Compound & Space group & Case & Functional & Remark & Result \\
\hline
Pd3Cu & P6_3/mmc, #194 & (0001) face, 8.9 Å slab & BEEF-vdW & - & DOS near EF (about ±0.2 eV) 1.312 states/eV per atom \\
MgGa5 & R32, #155 & - & GGA-PBEsol & - & length of lattice vector a 5.129 Å; lattice parameter c 14.23 Å \\
InGa2AlSe6 & C2/c, #15 & (001) face, 13.0 Å slab & HSE & - & CBM depth below vacuum 4.7 eV \\
SrCaBi2O6 & R3 & - & r²SCAN & doubtful: this method may have relaxed the cell to another structure than the given one & hole effective mass (harmonic mean over directions) 1.193 mₑ; Hill-averaged shear modulus GH 47.41 GPa; E_VRH 124.7 GPa; frequency of the highest optical mode at Γ in the computed cell 531.0 cm-1 \\
ScCuSeS & Cm, #8 & - & GGA-PBEsol & doubtful & effective mass of electrons 0.62 mₑ \\
stannite Cu2HgSiTe4 & - & Sn_Hg, 1/4 substitution & BEEF-vdW & doubtful & M_tot per cell 0.212 μB; max. atomic spin moment ms 0.028 μB \\
Li4SeO5 & C2/c, #15 & S_Se, 1/4 substitution & r²SCAN & - & substitution energy E_sub -1.5 eV \\
Ta2NbIn2S6 & C2, #5 & Cl_S, 1/18 substitution & HSE & doubtful: it includes the strain energy of another functional's geometry & substitution energy E_sub 0.0 eV \\
Al2O3 & P2_1/c, #14 & (010) face, 6.0 Å slab & GGA-PBEsol & - & ionization energy 7.6 eV \\
Rh3In4 & R-3m, #166 & (10-11) face, 11.5 Å slab & r²SCAN & - & surface energy per unit area 1.4 J/m^2 \\
BaSrPt2Te2 & Imm2 & - & r²SCAN & - & avg. distance from Sr to its 12 NNs 3.487 Å \\
BaSr3Sb2O & I4mm & (100) surface, 7.4 Å film & r²SCAN & - & average nearest-neighbor distance 2.831 Å; film thickness (nucleus to nucleus) 5.429 Å; minimum atomic pair distance r_min 2.440 Å \\